## PtAg₄ in R-3m
PBEsol results
cell volume per atom: 16 Å³ per atom